The (001) surface of titanium niobium nitride TiNbN$_2$ (space group No. 141) (film thickness 4.3 Å) was studied in DFT (r2SCAN), where its mean nearest-neighbour distance equals 2.134 Å, its height difference between the highest and lowest nuclei in the film equals 2.416 Å and its shortest nearest-neighbor distance equals 2.119 Å.

Within DFT (PBEsol), ordered Sc$_{0.8}$In$_{0.2}$N(100) (space group No. 12) (film thickness 13.8 Å) is found to have a mean nearest-neighbour distance of 2.123 Å, a height difference between the highest and lowest nuclei in the film of 12.47 Å and a shortest nearest-neighbor distance of 1.997 Å.